First-principles data

Formula & Case & Theory & Remark & Magnetic moment per atom [μB per atom] \\
\hline
Tm & (001)-oriented slab, ≈8 Å thick, Tm → La substitution at the outermost Tm sites & HSE03 & doubtful & 0.7 \\